amorphous InGaZnO4 (cooled at 3 K/ps), O atom (bonded to 2 Ga and 1 Zn at 1.80 to 2.00 Å), defect-free, quenched sample 6 by LAK on r2SCAN geometries (remark: such values missed their lab check; a learned potential made the glass) → C_Q (e²qQ/h) of ¹⁷O 5.10 MHz